DFT results

Within LAK on r2SCAN geometries, an O atom (neighbours Ga at 1.88 Å (which has 4 O), Ga at 2.00 Å (3 O), Zn at 2.08 Å (4 O), Zn at 2.30 Å (4 O); 2.47 Å from the defect) at an O vacancy (charge 0; the missing O was bonded to 2 Ga and 2 Zn; nearest metals Ga at 1.5 Å, Zn at 1.8 Å, Zn at 1.9 Å, Ga at 2.4 Å and Zn at 3.5 Å) in amorphous InGaZnO4 (cooled at 3 K/ps) (remark: such values missed their lab check; a learned potential made the glass; the sign means little, as η is near 1) is found to have a quadrupole coupling C_Q of ¹⁷O of 1.83 MHz and a field-gradient asymmetry η of 0.97.